Computed values

Q: What does WC give for tetragonal AgCuTl2S2 (space group No. 115) (remark: doubtful: it includes the strain energy of another functional's geometry)?
A: The mixing enthalpy with respect to P4/nmm TlCuS and P4/nmm TlAgS is 42.43 meV per atom.

Task: estimate the DFT (r2SCAN) result for cubic NiTaSi (space group No. 216) (at 10 GPa).
Answer: lattice parameter a 5.546 Å, crystal density 10.43 g/cm³, average nearest-neighbor distance ⟨dNN⟩ 2.401 Å, minimum first-shell distance around Ta 2.401 Å, first-shell Ta bond distance (max.) 2.401 Å and volume strain εV -4.402 %

Task: estimate the SevenNet-0+D3(BJ) (machine-learned potential) result for orthorhombic MgCaS2 (space group No. 63).
Answer: enthalpy of formation -1.85 eV atom⁻¹

Q: What does PET-OMat-S (machine-learned potential) give for orthorhombic NiRuW2 (space group No. 25) (+1% axial strain in the [001] direction)?
A: The minimum optical phonon frequency ω_min at the Γ point (imaginary modes negative) is 56.14 cm^-1.

Task: estimate the DFT (r2SCAN) result for TiMoRu (space group P4/nmm).
Answer: crystal density 9.085 g/cm³, average nearest-neighbor distance ⟨dNN⟩ 2.606 Å, lattice parameter a 3.094 Å, lattice constant c 9.352 Å and average of the 14 shortest interatomic distances from the Ti site 2.862 Å

Q: What does PET-MAD-S 1.6 (machine-learned potential) give for Ra2AsI (space group R-3m) (-1% uniaxial strain along [11-20])?
A: The mean atomic volume is 47.0 Å³ per atom.

Task: estimate the DFT-PBEsol result for tetragonal ordered Sn0.5Ge0.5P (space group No. 122).
Answer: minimum optical phonon frequency ω_min at the Γ point (imaginary modes negative) 54.31 cm^-1

Task: estimate the DFT-PBEsol result for Ag3PS4 (space group P-43m).
Answer: minimum optical phonon frequency ω_min at the Γ point (imaginary modes negative) 17.65 cm^-1